Computed values

Compound & Case & Method & Remark & Molecular ΔE_ads (negative for binding) [eV] \\
\hline
amorphous HfO₂ with 6.7 OH/nm² & tris(methylcyclopentadienyl)yttrium adsorbed, 1.19 nm² periodic slab model & rev-vdW-DF2//r2SCAN+rVV10 & not checked against measurements; crowded by its periodic images; one patch of a glass that a learned potential made & -1.33 \\
TiN(100) (clean surface) & Mo(CO)6 adsorbed on a full inhibitor layer of ethanethiol (bound by EtSH → C2H5S* + ½ H2; 5.0 per nm²), less one molecule per cell,, 1.78 nm² periodic slab model & rev-vdW-DF2//r2SCAN+rVV10 & not checked against measurements & -0.41 \\
(101) face of α-cristobalite (SiO₂) bearing 4.9 single silanol groups per square nanometer & bis(ethylbenzene)molybdenum adsorbed, 1.63 nm² periodic slab model & ωB97M-V//r2SCAN+rVV10 & not checked against measurements & -1.11 \\
bare W(110) & HfCl4 adsorbed on a full inhibitor layer of 1-octanethiol (bound by OctSH → C8H17S* + ½ H2; 6.1 per nm²), less one molecule per cell,, 1.48 nm² cell & rev-vdW-DF2//r2SCAN+rVV10 & not checked against measurements & -0.22 \\